crystal & symmetry & system & experiment & method & remark & result \\
\hline
hexagonal Ru3Si2Y & No. 191 & ε_biax = -3% in the (0001) plane & - & GGA-PBEsol & doubtful: the k-mesh, or the interpolation on it, may be too coarse & DOS within ~0.2 eV of E_F 0.913 states/eV per atom \\
tetragonal AgF4Sc & No. 123 & - & - & r2SCANh & - & calculated smallest valence-to-conduction band gap at the same k-point 4.086 eV \\
zinc-blende Si0.5Ge0.5 & No. 216 & - & Si0.5Ge0.5 (alloy, amorphous): optical gap = 1.43 eV (film, hydrogenated a-Si,Ge:H, about 50 at.% Ge, magnetron sputtered, Tauc plot) & GW (G0W0@PBEsol) & - & calculated band-gap energy 0.9 eV \\
tetragonal LiNi2O4Sb & No. 129 & - & - & PBE+U & - & cell volume per atom 13 Å^3/atom \\
trigonal ordered W0.5Mo0.5Al5 & No. 149 & under an applied pressure of 16 GPa & - & PW91 & - & DOS within ~0.4 eV of E_F 0.164 states/eV per atom \\
orthorhombic CuNi & No. 65 & - & - & GGA-PBE & - & mean Fermi speed 3.543 10⁵ m/s \\
orthorhombic Cd2SSn2Te3 & No. 47 & keeping the Ge2Sn2STe3 lattice & - & GGA-PBEsol & - & calculated band-gap energy 0.0 eV \\
orthorhombic RuS4Ti & No. 65 & under an applied pressure of 2.5 GPa & - & MACE-MPA-0 (machine-learned potential) & - & cell volume per atom 18 Å^3/atom \\